Calculated properties

1. ordered Zr₀.₅Ti₀.₅CoSi₂ (Pm, monoclinic), under biaxial strain of +3% in the (100) plane: CHGNet 0.3.0 (machine-learned potential) energy difference ΔE with respect to the unstrained lattice 8.483 meV atom⁻¹, average in-plane stress (σ_xx + σ_yy)/2 (tensile > 0) 3.596 GPa
2. L10 VIr, (001) biaxial strain, ε_∥ = +1.5%, ε_⊥ = 0: PBE (remark: doubtful) energy difference ΔE with respect to the unstrained lattice 11.46 meV atom⁻¹